rhenium carbide Re2C [P63/mmc, hexagonal], (10-10) surface, slab thickness = 7.4 Å
functional: PBEsol+SOC
electronic density of states near the Fermi level (within about 0.2 eV): 0.604 states/eV per atom

AlTa3CN3 [Pmm2, orthorhombic]
functional: PBE
calculated bandgap energy: 0.00 eV

Al-In compound AlIn3 [Pm-3m, cubic]
functional: PBE
remark: doubtful
electronic density of states near the Fermi level (within about 0.4 eV): 0.499 states/eV per atom

AuCoGeSi(100) surface [Pmn21, orthorhombic], slab thickness = 3.6 Å
functional: PBEsol
surface formation energy: 1.21 J m-2

β-trisilicon tetranitride(0001) surface, slab thickness = 5.8 Å
functional: PBE
IP: 6.17 eV

α-divanadium pentoxide(010) surface, slab thickness = 17.3 Å
functional: r²SCAN
EA: 5.62 eV
experiment: V2O5 (Pmmn): electron affinity 6.46 eV

Cu2Sb-type MnAlGe [P4/nmm], (100) surface, 5.8 Å film
functional: LDA
workfunction: 4.55 eV

CrB-type nickel monoboride(001) surface, slab thickness = 5.9 Å
functional: PBEsol
avg. NN distance rNN: 1.919 angstrom
separation of the film's two opposite outermost atomic planes: 4.356 angstrom
smallest interatomic separation: 1.786 angstrom